Computed values

Formula, Space group, System, Method, Relative energy vs. the C222 ordering with 67% heteroatomic pairs [meV/atom]
SnSi2O6, #21, "C222 chemical order, 33% hetero-pairs", rigid-ion Morse (force field), 30.70